Simulation summary

PBEsol, with the gap widened to HSE06's gives NaZnP (P4/nmm, No. 129) an electronic permittivity with the gap widened to HSE06's of 7.8 and a static permittivity with the gap widened to HSE06's of 16.1.

PBEsol, with the gap widened to HSE06's predicts that K$_{2}$AuP (Cmcm, No. 63) has an electronic permittivity with the gap widened to HSE06's of 6.1 and a static permittivity with the gap widened to HSE06's of 13.0.

PBEsol, with the gap widened to HSE06's gives MgCdZn2S4 (I-4) (carriers: electrons) an electronic permittivity with the gap widened to HSE06's of 4.8 and a static permittivity with the gap widened to HSE06's of 8.0.

PBEsol, with the gap widened to HSE06's predicts that Ge$_{2}$S$_{3}$ (Pnma, No. 62) has an electronic permittivity with the gap widened to HSE06's of 9.3 and a static permittivity with the gap widened to HSE06's of 17.9.